{"compound": "Ge4Si9C", "space_group": "Cm", "method": "DFT-PBEsol", "formation energy [eV per atom]": 0.1}
{"compound": "Ca₂AsH", "space_group": "Cmcm, no. 63", "system": "Vac_H⁰, 32 atoms/cell", "method": "DFT-PBEsol", "remark": "doubtful", "theoretical widest gap near the Fermi level [eV]": 0.417}
{"compound": "MnCr₄AgSe₈", "space_group": "I4̄m2, no. 119", "method": "TM", "density of states within about 0.4 eV of the Fermi level [states/eV per atom]": 0.275, "spin polarisation near the Fermi level [%]": 79.82, "largest spin moment on one atom [μB]": 4.146}
{"compound": "(010) AlInScN₃ surface", "space_group": "C2/c, no. 15", "system": "t_film = 14.0 Å", "method": "HISS", "theoretical smallest direct gap [eV]": 1.106}
{"compound": "AgCuS6", "space_group": "P-1", "method": "HSE06+D3(BJ)", "density of states within about 0.4 eV of the Fermi level [states/eV per atom]": 0.239}
{"compound": "BiSrK", "space_group": "P6₃/mmc, no. 194", "method": "hybrid DFT (HSE06)", "remark": "doubtful: the gap is so narrow that the bands may be inverted", "hole mass (harmonic mean over directions) [m_e]": 0.064}
{"compound": "barium yttrium oxide (BaY₂O₄)", "space_group": "Fd3̄m, no. 227", "system": "Cs_Ba, 1/8 substitution", "method": "DFT-PBEsol", "substitution energy [eV]": 4.9}
{"compound": "SnGe7", "space_group": "Imm2", "system": "neutral Ge-on-Sn antisite, 32-atom cell", "method": "GFN1-xTB (tight binding)", "density of states within about 0.4 eV of the Fermi level [states/eV per atom]": 0.098}
{"compound": "Ga3AsSb2", "space_group": "Pmm2", "system": "neutral As-on-Sb antisite (site 3 of 3), 24-atom cell, from the pure elements", "method": "hybrid DFT (HSE06)", "remark": "doubtful: it includes the strain energy of another functional's geometry", "formation energy [eV]": -0.3}
{"compound": "Bi₂AuPd₃Sb₆", "space_group": "R3̄, no. 148", "system": "Vac_Bi⁰, 48 atoms per supercell, pure elements as reference", "method": "SCAN+rVV10", "remark": "doubtful: it includes the strain energy of another functional's geometry", "formation energy [eV]": 1.7}
{"compound": "Pd4AuCu3", "space_group": "P4/mmm", "method": "vdW-DF-C09", "density of states within about 0.4 eV of the Fermi level [states/eV per atom]": 0.833}
{"compound": "(100) ZnLiFrPo₂ surface", "space_group": "I4̄m2, no. 119", "system": "t_film = 6.8 Å", "method": "SG4", "electron affinity [eV]": 3.0}
{"compound": "RuCaBa₂O₆", "space_group": "I4/m, no. 87", "system": "F_O (site 2 of 2), 1/18 substitution", "method": "hybrid DFT (HSE06)", "remark": "not the ground state", "density of states within about 0.4 eV of the Fermi level [states/eV per atom]": 0.034, "spin polarisation near the Fermi level [%]": 98.32, "net spin moment of the cell [μB]": 7, "largest spin moment on one atom [μB]": 1.684}
{"compound": "(100) SnHf₈ surface", "space_group": "I4/mmm, no. 139", "system": "t_film = 4.7 Å", "method": "vdW-DF-C09", "work function [eV]": 3.1}
{"compound": "IrCaO₄", "space_group": "P2₁/c, no. 14", "system": "Ru_Ir, 1/4 substitution", "method": "DFT (r2SCAN)", "density of states within about 0.4 eV of the Fermi level [states/eV per atom]": 0.458, "spin polarisation near the Fermi level [%]": 45.40, "net spin moment of the cell [μB]": 4.995, "largest spin moment on one atom [μB]": 1.011}
{"compound": "Al₅In₃P₆As₂", "space_group": "Pm, no. 6", "system": "Hg_In (site 2 of 3), 1/6 substitution", "method": "DFT (LDA)", "theoretical widest gap near the Fermi level [eV]": 1.056, "theoretical gap between filled and empty levels [eV]": 0.000}
{"compound": "(101) FeNi surface", "space_group": "I4₁/amd, no. 141", "system": "t_film = 12.5 Å", "method": "PET-OMat-S (machine-learned potential)", "surface energy [J/m²]": 2.5}
{"compound": "AgPtSc", "space_group": "P4/nmm, no. 129", "system": "Vac_Sc⁰, 24 atoms/cell", "method": "DFT-PBEsol", "density of states within about 0.4 eV of the Fermi level [states/eV per atom]": 0.481}
{"compound": "fluorite-type uranium dinitride", "system": "As_N, 1/32 substitution", "method": "hybrid DFT (HSE06)", "theoretical widest gap near the Fermi level [eV]": 1.148, "theoretical gap between filled and empty levels [eV]": 1.148}
{"compound": "Y2Co4Si3P", "space_group": "P4mm", "system": "Ni substituting for Co (next to 4 Si), 1 in 16", "method": "DFT (r2SCAN)", "remark": "doubtful", "net spin moment of the cell [μB]": 7.425}
{"compound": "magnetite (Fe3O4)", "space_group": "Fd-3m", "system": "Si substituting for O, 6.25% Si", "method": "r²SCAN+rVV10", "remark": "doubtful: the run may have ended in a false, metastable or unconverged electronic or spin state", "density of states within about 0.4 eV of the Fermi level [states/eV per atom]": 0.512, "spin polarisation near the Fermi level [%]": -73.63, "net spin moment of the cell [μB]": 52, "largest spin moment on one atom [μB]": 3.933}
{"compound": "NiRh₂Pd₂", "space_group": "Cm, no. 8", "method": "SevenNet-l3i5 (machine-learned potential)", "volume [Å³ per atom]": 14}
{"compound": "(112̄0) NiLaSb surface", "space_group": "P6₃/mmc, no. 194", "system": "t_film = 4.4 Å", "method": "WC", "ionization potential [eV]": 3.6}
{"compound": "(100) OsCs₂O₂Cl₄ surface", "space_group": "I4/mmm, no. 139", "system": "t_film = 3.6 Å", "method": "r²SCAN+rVV10", "theoretical band gap [eV]": 2.0}
{"compound": "MoSi2", "space_group": "Pnma", "system": "(001) surface, 12.5 Å film", "experiment": "MoSi2 (I4/mmm): work function = 4.5 eV", "method": "DFT (r2SCAN)", "work function [eV]": 3.7}
{"compound": "(101) InAg₂Y₃ surface", "space_group": "P4/mmm, no. 123", "system": "t_film = 13.7 Å", "method": "TM", "density of states within about 0.2 eV of the Fermi level [states/eV per atom]": 0.907}
{"compound": "TaMo3SeS5Te2", "space_group": "Cm", "method": "r²SCAN+D3(BJ)", "density of states within about 0.4 eV of the Fermi level [states/eV per atom]": 0.303, "energy of mixing from TaMo3Se6Te2 and TaMo3S6Te2 in the Cm structure [meV/atom]": -7.393}
{"compound": "NiAsS", "space_group": "Pca21", "method": "MS1", "density of states within about 0.4 eV of the Fermi level [states/eV per atom]": 0.533}
{"compound": "Au₄NiMg₂", "space_group": "I4/mmm, no. 139", "system": "Vac_Ni⁰, 28 atoms per supercell, pure elements as reference", "method": "hybrid DFT (HSE06)", "remark": "doubtful: it includes the strain energy of another functional's geometry", "formation energy [eV]": 1.1}
{"compound": "NiIrCr", "system": "(010)-cut slab, slab thickness of about 8 Å, indexed in the ordered cell, Cr atoms nearest the surface replaced with V", "method": "HISS", "theoretical band gap [eV]": 0.0}
{"compound": "KC", "space_group": "I41/acd", "system": "Si substituting for C, 1 in 16", "method": "hybrid DFT (HSE06)", "theoretical widest gap near the Fermi level [eV]": 3.244, "theoretical gap between filled and empty levels [eV]": 3.244}
{"compound": "VTiMnSe₄", "space_group": "P1, no. 1", "system": "Sn_Ti, 1/4 substitution", "method": "DFT (r2SCAN)", "net spin moment of the cell [μB]": 0.012, "largest spin moment on one atom [μB]": 4.403}